## gaseous Ta(C5Me5)(C7H7) (C7H7 has SMILES C1=CC=C[CH-]C=C1), from the crystal with space group Pnma, 4 formula units per primitive cell, an ordered model of a disordered crystal
r2SCAN on an unrelaxed geometry taken from a crystal results
energy of the S = 3/2 state relative to the S = 1/2 state: 284 kJ/mol

## gaseous Ru(C7H4BrO2)(acac)2 (C7H4BrO2 has SMILES O=c1ccc(Br)ccc1[O-]), from the crystal with space group P21, 2 formula units per primitive cell
r2SCAN on an unrelaxed geometry taken from a crystal results
energy of the S = 3/2 state relative to the S = 1/2 state: 164 kJ/mol

## gaseous Nb(C7H7)(C5H4Me) (C7H7 has SMILES C1=CC=C[CH-]C=C1), from the crystal with space group P21/c, 4 formula units per primitive cell, hypothetical packing copied from the Ta analogue
r2SCAN on an unrelaxed geometry taken from a crystal results
energy of the S = 3/2 state relative to the S = 1/2 state: 296 kJ/mol

## gaseous Cu(C8H5F3NO)2 (C8H5F3NO has SMILES [O-]C(=Cc1ccccn1)C(F)(F)F), from the crystal with space group P-1, 2 formula units per primitive cell
r2SCAN on an unrelaxed geometry taken from a crystal results
energy of the S = 3/2 state relative to the S = 1/2 state: 250 kJ/mol

## gaseous Ru(C5H7O3)3 (C5H7O3 has SMILES COC(=O)C=C(C)[O-]), from the crystal with space group P-1, 2 formula units per primitive cell, hypothetical packing copied from the Al analogue
r2SCAN on an unrelaxed geometry taken from a crystal results
energy of the S = 3/2 state relative to the S = 1/2 state: 207 kJ/mol